1. BiGaHf₂Ni₂ [Fdd2], Se-on-Bi substitution, 1 in 4: GGA-PBEsol substitution energy -0.45 eV
2. ordered In₀.₃₇₅Al₀.₆₂₅P₀.₇₅As₀.₂₅ [Pm], Hf-on-In substitution (site 2 of 3), 1 in 6: HSE (remark: doubtful: it includes the strain energy of another functional's geometry) substitution energy 0.56 eV
3. Mg2Zn5O7 [C2/m], In substituting for Zn (site 1 of 3), 1 in 15: r²SCAN length of lattice vector a 10.05 angstrom, b-axis lattice constant 3.032 angstrom, unit-cell edge length c 9.111 angstrom, ⟨d⟩ from the doped site to its 6 NNs 2.187 angstrom, volume change per atom 2.819 %
4. Be₆NiO₈ [Fm3̄m]: HSE CBM effective mass 0.84 m0
5. BaCaPb [P4/nmm]: MACE-MPA-0+D3(BJ) (machine-learned potential) cell volume per atom 38.3 Å³ per atom
6. Rh3Al [P4/mbm]: LDA DOS within ~0.4 eV of EF 0.881 states/eV per atom
7. Pt4LiCu11 [Amm2], close pair: r2SCAN+D3(BJ)-ATM DOS within ~0.4 eV of EF 0.414 states/eV per atom, pair interaction energy E_int (negative values indicate attraction) 0.054 eV
8. ordered YCu₂Sn₀.₅Ge₁.₅ [C222]: HSE DOS within ~0.4 eV of EF 0.264 states/eV per atom
9. Au₄Pd₃ [Immm]: optB88-vdW computed Eg 0.00 eV
10. ordered Ta₀.₅Nb₀.₅FeB [Amm2], neutral vacant B site (site 1 of 2), 30-atom cell: r²SCAN average outward relaxation of the first-neighbor shell around the defect 0.064 angstrom, largest host-atom relaxation distance 0.064 angstrom
11. ordered Hf₀.₅Ti₀.₅WSi₂ [Pm], Sb-on-Si substitution (site 1 of 4), 1 in 16: GGA-PBEsol DOS within ~0.4 eV of EF 0.425 states/eV per atom
12. RbAgH2Br4 [I222], (010) surface, 12.1 Å film: TASK computed direct band gap 4.926 eV